Simulation summary

As2In4NP (space group P-4m2, No. 115) | PET-OMAD-S (machine-learned potential) | lowest ω_opt(Γ) (< 0 if imaginary) 42.10 cm⁻¹
GaAlN2 (space group Pmmn), -2% biaxial strain in the (100) plane | evGW0@PBEsol | calculated lowest direct band-gap energy E_dir 3.904 eV
SeOF2 (space group P21/m), at 2 GPa | rVV10 | lowest ω_opt(Γ) (< 0 if imaginary) 77.92 cm⁻¹
B2FeMn3 (space group Fmm2, No. 42) | PET-OMat-S (machine-learned potential) | lowest ω_opt(Γ) (< 0 if imaginary) 202.6 cm⁻¹
PtS6SeTe (space group Cm, No. 8) | rVV10 (remark: doubtful: the cell and its end members may not have kept one structure) | ΔE_mix vs. C2/m Te2PtS6 and C2/m Se2PtS6 6.547 meV atom⁻¹
Cu4Zn5 (space group I4/mmm, No. 139), at 8 GPa | SevenNet-l3i5 (machine-learned potential) (remark: doubtful: it relaxed to a cell whose proportions differ from the given one's by over 8%; without LO-TO splitting) | top zone-centre optical mode 220 cm⁻¹
CdCsLiS2 (space group P3m1, No. 156) | MS2 | volume 26.0 A^3/atom
AlBN2 (space group R3m, No. 160), under biaxial strain of +2% in the (0001) plane | PBEsol | length of lattice vector a 2.904 angstrom | c 13.93 angstrom | ρ_calc 3.223 g/cm3 | average nearest-neighbour interatomic distance 1.654 angstrom | shortest B–neighbor distance in the first coordination shell 1.517 angstrom | largest B–ligand distance in the first coordination shell 1.517 angstrom
PtS4Se4Sn3 (space group P3m1, No. 156) | rVV10 (remark: without LO-TO splitting) | top zone-centre optical mode 287 cm⁻¹
GaNTi2 (space group R-3m, No. 166), at 5 GPa | PBEsol+DMFT | max. long-lived d moment (PM state) 0.092 Bohr magnetons | maximum short-time (τ = 0) d-shell moment 1.547 Bohr magnetons | quasiparticle mass renormalization 1.183
AgS2Y (space group P212121, No. 19) | DD-r2SCANH | calculated lowest direct band-gap energy E_dir 2.844 eV
Al2TaTi (space group Cmmm, No. 65) | SevenNet-0 (machine-learned potential) | bulk elastic modulus 148 GPa
ZnIn2SnN4 (space group I-4) | r2SCAN+D3(BJ) (remark: doubtful: it includes the strain energy of another functional's geometry) | enthalpy of formation -0.12 eV per atom
HfSiO4 (space group I41/amd), -3% uniaxial strain along [110] | r²SCAN | mean ε_trans 1.098 %
C3TiZr2 (space group Immm, No. 71) | PBEsol | volume 11.8 A^3/atom
C3NTi3V (space group R3m, No. 160) | PET-OMat-S (machine-learned potential) (remark: without LO-TO splitting) | top zone-centre optical mode 707 cm⁻¹